| compound | space group | system | method | volume [Å³/atom] |
|---|---|---|---|---|
| ZrTiWSi$_{6}$ (zirconium titanium tungsten silicide) | P2 | ε$_{biax}$ = +0.75% in the (001) plane | r2SCAN | 14.7 |